Calculated properties

| Formula | Symmetry | System | Method | Remark | Result |
|---|---|---|---|---|---|
| p(2×1)-O/Mo(110) (0.5 ML, threefold hollow) | - | I atom (bonded to Hf) of intact adsorbed HfI4, θ = 0.89 nm⁻² | PBEsol ΔSCF on r2SCAN+rVV10 geometries | its lab check passed, but had no case like this; a charge-transfer final state, so the main line may lie higher | core-level I 3d5/2 binding energy (from the Fermi level, calibrated to one measured line) 619.37 eV |
| gaseous GaMe2(O2CH) | - | name: (formato)dimethylgallium | r2SCAN-D4//ωB97X-D3(BJ) | not checked against measurements | vertical ionization energy 9.84 eV; adiabatic ionization energy 9.01 eV; adiabatic electron affinity (the anion is rearranged) 0.13 eV; anion vertical detachment energy (the anion is rearranged) 1.86 eV |
| Ga2O3 with an amorphous structure | - | O atom (neighbours Ga at 1.83 Å (which has 4 O), Ga at 1.92 Å (5 O), Ga at 1.93 Å (4 O)), defect-free, melt-quenched sample 2 | r2SCAN ΔSCF | not checked against measurements; a learned potential made the glass | core-level O 1s binding-energy shift (relative to its element's mean in the defect-free film) 0.23 eV |
| bare W(110) | - | one impact of a neutral 35 eV Ar atom, incident along the normal, on a line that passes 0.87 Å from W at the top and 0.84 Å from W 2.1 Å below the top, slab at 0 K, depths below the host's highest atom, negative above it | r2SCAN molecular dynamics | one trajectory, not a mean | distance from the projectile to its nearest atom (at 1 fs) 4.26 Å; distance from the projectile to its nearest atom (at 6 fs) 3.63 Å; distance from the projectile to its nearest atom (at 11 fs) 3.00 Å; distance from the projectile to its nearest atom (at 16 fs) 2.39 Å; distance from the projectile to its nearest atom (at 21.3 fs) 1.81 Å; distance from the projectile to its nearest atom (at 26.4 fs) 1.52 Å |
| otherwise adsorbate-free Si(001)-(2×1) | - | reaction AlCl2* → AlCl* + Cl* (decomposition of an adsorbed fragment; the group's Cl moves to a surface Si atom that is two bonds from its site, and its Al atom bonds to a surface Si atom that is three or more bonds from its site) at the two atoms of one dimer (Si-AlCl2 and Si-Cl), 2.36 nm² supercell | r2SCAN+rVV10 | this method missed its lab check on barriers; the saddle may be that of another motion; the surface rearranged as it relaxed | activation barrier (from an intermediate) 0.35 eV; reverse barrier (from an intermediate) 0.35 eV; overall barrier (largest rise from any state to a later one) 0.35 eV |
| m-HfO2 (space group P21/c) with uncompensated oxygen vacancies at 1.56% of oxygen sites | - | clamping: polar-phase (111) plane at +2% biaxial strain, orientation: lowest in energy for this phase, cell: Hf32O63 | HSE06 on r2SCAN+rVV10 geometries | not checked against measurements | computed band gap (counting any defect levels) 2.78 eV |
| cuprite (Cu2O) | - | W_Cu | r2SCAN with HSE06 band edges | a charge may not be stable | zero phonon line (hole capture at charge 0) 1.21 eV; relaxation energy (hole capture at charge 0) 0.22 eV; mean phonon energy (hole capture at charge 0) 20 meV; classical barrier to nonradiative capture (hole capture at charge 0) 1.10 eV; emission width at 300 K (hole capture at charge 0) 0.26 eV |
| amorphous Ta2O5 with 4.7×10¹⁴ OH/cm² | - | reaction O-H* + Mo(cht)(CO)3 → O-Mo(CO)3(cht·H)* (Mo(cht)(CO)3 = tricarbonyl(cycloheptatriene)molybdenum), cell footprint 1.27 nm², gas pressure set to 10 Pa | transition-state theory on HSE06-D3(BJ)//r2SCAN+rVV10 | r2SCAN+rVV10 missed its lab check on sticking probabilities; one patch of a glass that a learned potential made; the product can fall back, so it assumes a further step that takes 1 s; the saddle may be that of another motion; the slab has a lower form; with estimated vibrations | log10 of the net rate per site in s⁻¹, ignoring competing reactions (150 °C) -7.7; log10 of the net rate per site in s⁻¹, ignoring competing reactions (250 °C) -6.6; log10 of the net rate per site in s⁻¹, ignoring competing reactions (350 °C) -7.7; log10 of the net rate per site in s⁻¹, ignoring competing reactions (450 °C) -8.8 |
| polar orthorhombic ZrO2 | - | N_O, 4a site coordinated by 3 Zr and 1 O, average neighbour distance 2.23 Å, with elemental reservoirs | r2SCAN with HSE06 band edges | not checked against measurements | formation energy with Fermi level in mid gap 4.74 eV; most stable charge with Fermi level in mid gap -1 e |
| amorphous In-Zn oxide (In:Zn = 1:3) | - | Zn atom (bonded to 4 O; 3.89 Å from the defect) at an O vacancy holding two H (charge +2; as one H on metal and a hydroxyl; the missing O was bonded to 2 In and 2 Zn; nearest metals Zn at 1.8 Å, Zn at 2.3 Å, In at 2.5 Å, In at 2.6 Å and Zn at 2.8 Å) | r2SCAN meta-GGA | not checked against measurements; a learned potential made the glass; without the cell's charged background, about 0.2 eV higher per unit of positive charge; with the core hole its sign may differ | initial-state Zn 1s binding-energy shift (relative to its element's mean in the defect-free film) 0.05 eV; initial-state Zn 1s binding-energy shift (relative to the same atom without the defect) 0.01 eV |
| Si3N4 on the polar faces of GaN | - | Si atom (bonded to 3 N at 1.75 to 1.77 Å and 1 Si at 2.42 Å; 1.8 Å from the defect's centre; 2.2 Å into the amorphous Si3N4 from the interface at the Ga face (0001) of GaN) at an N vacancy (charge -1; 1.5 Å into the amorphous Si3N4 from the interface at the Ga face (0001) of GaN) in a stack | PBEsol ΔSCF on HSE06 geometries | atoms' shifts narrowly missed their lab check; one small model of the interface; a bond of the stack has broken; the frozen core made Si's shifts 12% too large in test molecules | core-level Si 2p binding-energy shift (relative to the mean line inside the amorphous Si3N4 without the defect) -1.13 eV; initial-state part of the Si 2p shift (relative to the mean line inside the amorphous Si3N4 without the defect) -0.78 eV; final-state (screening) part of the Si 2p shift (relative to the mean line inside the amorphous Si3N4 without the defect) -0.35 eV |
| Au adatom on free-standing O-doped 1H-TaS2 monolayer (one upper-face S replaced by O) | - | at its adsorption site for approach from above, sheet supercell of 48 atoms | rev-vdW-DF2 | - | work function (on the atom's side) 5.69 eV |
| gaseous Mg(OH)⁻ | - | singlet, anion of: hydroxomagnesium | ωB97X-D3(BJ) | - | Mg-O distance 1.887 Å |
| monoclinic HfO2 | P21/c | Mo_i, charge -3, spin 1/2, about C1 symmetry, nucleus: Mo with 4 O at 2.10 to 2.23 Å and 6 Hf at 2.55 to 2.75 Å, part of the defect and with the most spin | DD-PBE0 on HSE06 geometries | transition-metal guests' couplings missed their lab check; this charge is never the stable one; the orbital term is left out, and may be large | isotropic ⁹⁵Mo hyperfine coupling a -167 MHz; axial ⁹⁵Mo hyperfine coupling b (A∥ = a + 2b) -18.8 MHz |
| bond-breaking attack of HF with HOAc on the Si–Si bond of the Si model cluster Si(SiH3)F2-SiH3 in water | - | associative reaction path, 1 M etchant as a preformed complex, 3 added explicit waters | ωB97M-V/SMD//B3LYP-D4 | this method missed its lab check; no saddle was found, so a constrained structure stands in for it | electronic energy of the second transition state relative to the separated reactants (Si-Si breaks) 19.9 kJ/mol |
| MnP-type NiSi | Pnma | W migration by the vacancy mechanism, path: the lowest for long-range travel along one line, on Ni's site, paired with a vacancy of Ni | r2SCAN meta-GGA | not checked against measurements | migration barrier 2.18 eV |
| reaction [Sb(OH)3] + C6H8O7 ⇌ [Sb(C6H6O7)(OH)] + 2 H2O in aqueous solution | - | ligand, in any protonation state: citrate | ωB97M-V/C-PCM//B3LYP-D4 with no outer waters | not checked against measurements, and ωB97M-V/SMD's mean absolute error on binding constants is 8.1 log units | log10 of the equilibrium constant at 25 °C 5.1 |
| SiC(ads) → C(ads) + Si(ads) on Ir(211) | - | - | harmonic transition-state theory on optB88-vdW//rev-vdW-DF2 | the same calculation in rev-vdW-DF2 missed its lab check on barriers | log10 of the forward rate constant in s⁻¹ (200 °C) 9.9; log10 of the forward rate constant in s⁻¹ (300 °C) 10.5; log10 of the forward rate constant in s⁻¹ (400 °C) 10.9; log10 of the backward rate constant in s⁻¹ (300 °C, per site at unit coverages) 2.8 |
| orthorhombic Pca2_1 ZrO2 with Gd and Ti on 6.25% and 3.12% of the cation sites and compensating V_O on 1.56% of the O sites | - | cell and ions relaxed to zero stress, single Zr29Gd2TiO63 SQS cell, single-domain state, 1 along the long axis, 3 along P measured from the fluorite phase | DFT (PBEsol) | not checked against measurements | elastic constant C11 335 GPa; elastic constant C22 361 GPa; elastic constant C33 361 GPa; elastic constant C23 126 GPa; elastic constant C13 111 GPa; elastic constant C12 138 GPa |
| H_i in a-In-Ga-Zn-O (In:Ga:Zn = 10:1:1) | - | q = +1, O–H group with O–Zn = 2.12 Å, O–In = 2.19, 2.20 Å, H···O = 2.13 Å to the next O | r2SCAN meta-GGA | a learned potential made the glass; this method's wavenumbers just missed their lab check | harmonic O-H stretch wavenumber 3450 cm-1; O-H bond length 0.982 Å; Bader charge of H 0.61 e |
| Al/Rh-terminated RhAl(110) with adsorbed PF3 | - | - | detailed balance with unit sticking on optB88-vdW//rev-vdW-DF2 | the same calculation in rev-vdW-DF2 missed its lab check on binding energies | log10 of the desorption rate constant in s⁻¹ (200 °C) -0.6; log10 of the desorption rate constant in s⁻¹ (300 °C) 2.3; log10 of the desorption rate constant in s⁻¹ (400 °C) 4.4 |
| the reaction SiHCl3* → SiCl3* + H* on Si-terminated C54-TiSi2(111) precovered with 8.8 Si per nm² | - | 1.36 nm² cell | optB88-vdW//rev-vdW-DF2 | not checked against measurements | reaction energy (each species adsorbed separately) -0.53 eV |
| the gas-phase reaction TaH5 + HF → TaH4F + H2 | - | - | CCSD(T)//PBE0-D3(BJ) | - | reaction enthalpy at 298 K -228.5 kJ/mol |
| Be | P63/mmc | slip by 1/3[1-100] on (0001) | r2SCAN meta-GGA | not checked against measurements | unstable stacking fault energy (relaxed only along the normal) 858 mJ/m²; fraction of the slip at the energy's maximum (relaxed only along the normal) 0.6; greatest restoring stress (relaxed only along the normal) 17.00 GPa; fault energy after the whole slip (relaxed only along the normal) 526 mJ/m² |
| Ta on Al's site in a stack of amorphous Al2O3 between TaN(001) electrodes with 4.8 more O per nm² | - | 2.4 Å from the electrode's outer plane at interface 1, at a site bonded to 4 O, 8.0×10¹³ per cm² | LAK | one site in one model; includes a wider rearrangement of the stack; not checked against measurements | formation energy at the electrode's Fermi level (against bcc Ta and fcc Al) 0.98 eV |
| O_S in free-standing monolayer 1T-SnS2 | - | - | r2SCAN+rVV10 | a lower bound, as the guest's own compounds aren't counted; not checked against measurements | formation energy when neutral (Sn-rich, with O from O2 gas) -2.20 eV; formation energy when neutral (S-rich, with O from O2 gas) -1.51 eV |
| the gas-phase reaction SiH2(NEt2)2 → Si(NEt2)2 + H2 | - | - | CCSD(T)//PBE0-D3(BJ) | the same calculation in ωB97M-V missed its lab check | activation enthalpy at 298 K (one step) 296.6 kJ/mol |
| compacted amorphous SiO2 | - | reaction Si-O + H2O → Si-OH + H-O of one molecule with one Si-O bond, a single typical 1.63 Å bond between the attacked Si (bound to 4 O) and the leaving O (bound to 2 Si, bond angle 131°) | PBE0-D3(BJ) on r2SCAN+rVV10 geometries | barely checked against measurements; the glass is a bond-switching model; other bonds change too; probably about 0.2 eV too low, to judge by coupled cluster on molecules; includes the molecule's move from another atom, where it may react more easily; the attacked bond doesn't fully break | activation barrier (from the molecule's lowest state beside the bond) 1.79 eV |
| aqueous half-reaction [Cu(SO3)(H2O)3] + e⁻ ⇌ [Cu(SO3)(H2O)2]⁻ + H2O | - | ligand, in any protonation state: sulfite | r2SCAN-D4/SMD//B3LYP-D4 with 12 explicit outer waters | the method's mean absolute error on like measurements is 0.30 V | standard reduction potential vs SHE 0.10 V |
| a 6-atom Mn cluster on bare GaN(10-10) | - | unreacted with the surface | DFT (PBEsol) | the same calculation in r2SCAN+rVV10 missed its lab check; a larger cell may hold a lower, longer shape; the flat form isn't level | energy of the heaped or upright form less the flat-lying form 0.34 eV |
| a shorted capacitor of polar (Pca21) Hf0.5Zr0.5O2 (001) between Mo(110) electrodes | - | 8 cation planes thick, ordered alloy, bcc Mo strained to fit the film, abrupt single-domain model, polarization counted from cubic fluorite, with 1 O removed for each outermost cation at its top interface | LDA on r2SCAN+rVV10 geometries | not checked against measurements | difference between the polarities in the two interfaces' mean electron barrier (polarized up minus down) -0.43 eV; energy difference between the polarities (polarized up minus down) 0.20 J/m² |
| an isolated pair of neutral Ge and Hg atoms | - | lowest electronic state found, relative to the separate atoms | scalar-relativistic ωB97M-V | not checked against measurements | interaction energy (2.4 Å apart) -0.286 eV |